Compound	Space group	System	Functional	Remark	Result
WSi2	-	(3 3 -2) surface, C11b structure, unreconstructed, vicinal to (110), lowest-energy edge termination in PBEsol at midway chemical potentials, whose least coordinated atom is Si with 5 neighbours, with 1 more Si atom per period than the crystal and its terraces would have	r2SCAN+rVV10 on rescaled PBEsol geometries	not checked against measurements	E_vac − E_F 4.4 eV
gaseous BHMe2	-	name: dimethylborane	CCSD(T)//ωB97X-D3(BJ)	-	VIE 11.50 eV; adiabatic ionisation potential (AIP) 10.35 eV
*CHCH(O)CHC + *O → *CCHCH(C)O + *OH on Ir(111)	-	-	harmonic transition-state theory on rev-vdW-DF2	this method missed its lab check on barriers; a much lower path may exist	log10 of the forward rate constant in s⁻¹ at 200 °C, per site at unit coverages -1.5; log10 of the forward rate constant in s⁻¹ at 300 °C, per site at unit coverages 1.1; log10 of the forward rate constant in s⁻¹ at 400 °C, per site at unit coverages 3.0; log10 of the site-normalized backward rate constant in s⁻¹ at unit coverages, 300 °C 3.1
the reaction TiCp(NH)Cl3* → TiCpCl3* + NH* on N/Ti-terminated TiN(100)	-	-	RPBE//rev-vdW-DF2	this method puts whole depositions too far uphill	reaction energy for separately adsorbed reactants and products 1.03 eV
Si	Fd-3m	ordered alloy with Pb on 1 of 16 Si sites, neutral Si15Pb cell of symmetry F-43m, in shear on (111) along [11-2], other stresses relaxed	RPBE	-	τ_true at shear strain γ = 1.4% 0.67 GPa; τ_true at shear strain γ = 3.5% 1.62 GPa; τ_true at shear strain γ = 7% 3.01 GPa; τ_true at shear strain γ = 10.5% 4.12 GPa; τ_true at shear strain γ = 14% 4.94 GPa; τ_true at shear strain γ = 17.5% 5.48 GPa
S at the Σ5 (310)[001] symmetric tilt grain boundary in bcc Mo	-	one solute atom per 0.78 nm²	PBEsol	the same calculation in r2SCAN missed its lab check	lowest segregation energy, referenced to a substitutional site in bulk Mo (negative values favour segregation) -2.05 eV
W(110) with its terrace covered by 0.9 Cl per nm²	-	etch step *WOCl2 + *Cl → WOCl3(g) (the W is an adatom, and takes Cl from the terrace), 1.13 nm² supercell	r2SCAN+rVV10	not checked against measurements	ΔE_r for forming the adsorbed products, before they desorb 0.98 eV; reaction energy, final state the adsorbed product in its most stable form found 0.77 eV
a-Al2O3-coated a-In3GaZn2O8	-	O atom (bonded to 2 Zn at 1.95 to 1.96 Å and 2 In at 2.10 to 2.31 Å; 1.7 Å into the amorphous In3GaZn2O8 from the interface) in a stack	PBEsol ΔSCF on HSE06 geometries	atoms' shifts narrowly missed their lab check; one small model of the interface	O 1s chemical shift from the average binding energy in the bulk-like region of the amorphous In3GaZn2O8 0.56 eV; initial-state O 1s CLS (vs. a-In3GaZn2O8 interior average) 0.47 eV; final-state screening component of the O 1s XPS shift from the mean line in the bulk-like region of the amorphous In3GaZn2O8 0.09 eV
gas-phase dissociation MoCl4(OMe)⁻ → MoCl4 + OCH3⁻	-	-	ωB97M-V//ωB97X-D3(BJ)	not checked against measurements	dissociation energy (T = 0 K) 4.46 eV
acac(ads) + H2O(ads) → Hacac(ads) + OH(ads) on Rh(211)	-	Hacac: acetylacetone (enol), acac: acetylacetonate	RPBE//rev-vdW-DF2	not checked against measurements	reaction energy for separately adsorbed reactants and products -0.18 eV
amorphous In-Ga-Zn oxide (In:Ga:Zn = 4:2:3)	-	Zn atom (with a share of the trapped electrons; neighbours O at 1.91, 1.91 and 2.11 Å; nearest metal In at 2.70 Å; 3.77 Å from the defect) at interstitial H (charge -1; as a hydroxyl; nearest metals In at 2.4 Å, In at 2.5 Å, Ga at 2.9 Å, Ga at 2.9 Å and In at 3.1 Å)	LAK on r2SCAN geometries	such values missed their lab check; a learned potential made the glass; it may ionize in a larger cell; metals trap two of the electrons, and in HSE06 such forms are almost never as stable as charge +1; includes a lasting rearrangement of the glass	⁶⁷Zn quadrupolar coupling constant C_Q -28.5 MHz; η_Q 0.11
an isolated pair of neutral Ne and Sc atoms	-	lowest electronic state found, relative to the separate atoms	scalar-relativistic ωB97M-V	not checked against measurements	potential energy of interaction with the atoms 0.9 Å apart 70.10 eV; potential energy of interaction with the atoms 1 Å apart 47.80 eV; potential energy of interaction with the atoms 1.1 Å apart 32.37 eV; potential energy of interaction with the atoms 1.2 Å apart 21.47 eV; potential energy of interaction with the atoms 1.3 Å apart 13.99 eV; potential energy of interaction with the atoms 1.4 Å apart 9.011 eV